DFT results

Formula & Case & Theory & Remark & Result \\
\hline
elementary step SiH$_{4}$* + Cl* → SiH$_{3}$* + HCl* on C49-phase TiSi$_{2}$(021) with Si termination (axis order a < c < b) & - & r2SCAN+rVV10//rev-vdW-DF2 & not checked against measurements & surface reaction energy ΔE, each adsorbate in its own cell 0.52 eV \\
aluminium nitride & nitrogen-on-aluminum antisite defect, charge +3, spin 1/2, about Cs symmetry, nucleus: N with 3 N at 1.31 to 1.38 Å, part of the defect, 2.82 Å from the atom with the most spin & HSE06 hybrid DFT & - & ¹⁴N isotropic hyperfine coupling constant 1.73 MHz; b(¹⁴N) in A∥ = a + 2b 0.51 MHz; ¹⁴N quadrupole coupling constant e²qQ/h -0.47 MHz; nuclear quadrupole coupling asymmetry η 0.31; net unpaired spin inside the atomic Voronoi polyhedron 0.012 electrons; site-projected net spin of s character (PAW sphere) 0.001 electrons \\